DFT results

Task: estimate the r2SCAN+SOC result for a neutral He interstitial in MgRh4Al3 (space group P4/mmm) (32-atom cell).
Answer: mean density of states in a window of roughly ±0.4 eV centred on E_F 0.188 states/eV per atom

Task: estimate the DFT-HSE06 result for BeCu2GeSe4 (space group I-42m).
Answer: mean density of states in a window of roughly ±0.4 eV centred on E_F 0.008 states/eV per atom

Q: What does DFT-HSE06 give for Co-site Mn (Mn_Co) in CoAl5 (space group I4/mcm, No. 140) (1/4 substitution)?
A: The mean density of states in a window of roughly ±0.4 eV centred on E_F is 0.289 states/eV per atom, the spin polarisation in the vicinity of the Fermi level is -14.93 %, the total spin moment m_s of the cell is 2.312 Bohr magnetons and the highest spin magnetic moment among all atomic sites is 2.679 Bohr magnetons.

Q: What does r2SCAN+rVV10 give for ordered ZrSiTe0.5Se0.5 (space group P4mm, No. 99)?
A: The mean density of states in a window of roughly ±0.4 eV centred on E_F is 0.157 states/eV per atom.

Q: What does DFT-PBEsol give for a neutral P vacancy (V_P) in Zr5Pb3P (space group P63/mcm, No. 193) (calculated in a cell of 36 atoms)?
A: The mean density of states in a window of roughly ±0.4 eV centred on E_F is 0.592 states/eV per atom.

Q: What does DFT-PBEsol give for CuPt3Co4O8 (space group R-3m, No. 166) (remark: doubtful)?
A: The mean density of states in a window of roughly ±0.4 eV centred on E_F is 0.423 states/eV per atom.

Task: estimate the DFT-r2SCAN result for Hf4CuSi (space group P4/mcc, No. 124).
Answer: mean density of states in a window of roughly ±0.4 eV centred on E_F 0.895 states/eV per atom

Q: What does DFT-r2SCAN give for Cu-site Sc (Sc_Cu) in Ba2CuO3 (space group Immm, No. 71) (1/5 substitution) (remark: doubtful: a missing or small moment may come from starting with too little spin, or none)?
A: The mean density of states in a window of roughly ±0.4 eV centred on E_F is 0.153 states/eV per atom.

Task: estimate the vdW-DF-cx result for a neutral Ir vacancy (V_Ir) (11-fold site) in ScIr6Si4 (space group P-6m2, No. 187) (calculated in a cell of 33 atoms).
Answer: mean density of states in a window of roughly ±0.4 eV centred on E_F 0.353 states/eV per atom

Task: estimate the r2SCAN+SOC result for Ni substituting for Ru (site 3 of 7) in Ru7Ir5 (space group P3m1) (14.3% Ni).
Answer: mean density of states in a window of roughly ±0.4 eV centred on E_F 0.946 states/eV per atom

Task: estimate the DFT-PBEsol result for a neutral Ir antisite on the Al site (Ir_Al) in Mo3IrPtAl3 (space group R3, No. 146) (calculated in a cell of 32 atoms).
Answer: mean density of states in a window of roughly ±0.4 eV centred on E_F 0.803 states/eV per atom

Task: estimate the DFT-r2SCAN result for LuTi7Co8 (space group Fd-3m, No. 227) (well-separated dopants).
Answer: mean density of states in a window of roughly ±0.4 eV centred on E_F 0.560 states/eV per atom, spin polarisation in the vicinity of the Fermi level 58.64 %, highest spin magnetic moment among all atomic sites 1.437 Bohr magnetons and defect–defect interaction energy (negative if attractive) 0.113 eV

Task: estimate the vdW-DF result for Rb2NaNiF6 (space group Fm-3m, No. 225).
Answer: mean density of states in a window of roughly ±0.4 eV centred on E_F 0.282 states/eV per atom, spin polarisation in the vicinity of the Fermi level 91.82 % and highest spin magnetic moment among all atomic sites 0.817 Bohr magnetons

Task: estimate the DFT-HSE06 result for a neutral Ta vacancy (V_Ta) (next to 1 Al and 13 Ta) in Ta8Al (space group I4/mmm, No. 139) (calculated in a cell of 27 atoms).
Answer: mean density of states in a window of roughly ±0.4 eV centred on E_F 0.719 states/eV per atom

Q: What does AM05 give for a neutral Sb interstitial in Zr10CrSb4As (space group C2) (32-atom cell)?
A: The mean density of states in a window of roughly ±0.4 eV centred on E_F is 0.770 states/eV per atom.

Q: What does DFT-PBEsol give for Sc2PtPd (space group Fm-3m, No. 225)?
A: The mean density of states in a window of roughly ±0.4 eV centred on E_F is 0.673 states/eV per atom.

Task: estimate the DFT-r2SCAN result for NbW3Se4Te4 (space group Pm).
Answer: mean density of states in a window of roughly ±0.4 eV centred on E_F 0.345 states/eV per atom

Task: estimate the r2SCAN+D3(BJ)-ATM result for Ga-site Sn (Sn_Ga) (9-fold site) in CaAg6Ga4 (space group P-6m2, No. 187) (1/12 substitution).
Answer: mean density of states in a window of roughly ±0.4 eV centred on E_F 0.336 states/eV per atom

Task: estimate the vdW-DF-cx result for Hf3Zn3N (space group Fd-3m, No. 227).
Answer: mean density of states in a window of roughly ±0.4 eV centred on E_F 0.589 states/eV per atom

Task: estimate the DFT-r2SCAN result for As-site Si (Si_As) in Ca2ZnNAs (space group P4/mmm, No. 123) (1/6 substitution).
Answer: mean density of states in a window of roughly ±0.4 eV centred on E_F 0.114 states/eV per atom

Task: estimate the DFT-HSE06 result for a neutral Mn antisite on the S site (Mn_S) in Zr6MnS2 (space group P31m, No. 157) (calculated in a cell of 27 atoms).
Answer: mean density of states in a window of roughly ±0.4 eV centred on E_F 0.559 states/eV per atom, spin polarisation in the vicinity of the Fermi level -4.21 % and highest spin magnetic moment among all atomic sites 4.125 Bohr magnetons

Task: estimate the DFT-r2SCAN result for Ni substituting for Co in CoS (space group P-3m1) (1 in 18).
Answer: mean density of states in a window of roughly ±0.4 eV centred on E_F 0.609 states/eV per atom

Task: estimate the BEEF-vdW result for WRh3 (space group P63/mmc, No. 194).
Answer: mean density of states in a window of roughly ±0.4 eV centred on E_F 0.755 states/eV per atom

Task: estimate the WC result for Pd2Pb (space group Pnma, No. 62).
Answer: mean density of states in a window of roughly ±0.4 eV centred on E_F 0.411 states/eV per atom